Computed values

We ran r²SCAN+rVV10 on YGeTe3 (C2/m) and found that its shear elastic modulus is 12 GPa and its Young's modulus of elasticity is 31 GPa.
We ran r²SCAN on Cu2AlBSe4 (I-4) and found that its shear elastic modulus is 40 GPa and its Young's modulus of elasticity is 104 GPa.
When CaTi2O4 (Cmcm) is calculated with GGA-PBEsol, the shear elastic modulus is 103 GPa and the Young's modulus of elasticity is 263 GPa.
We ran r²SCAN on Ti4Rh3 (R-3) and found that its shear elastic modulus is 36 GPa and its Young's modulus of elasticity is 102 GPa.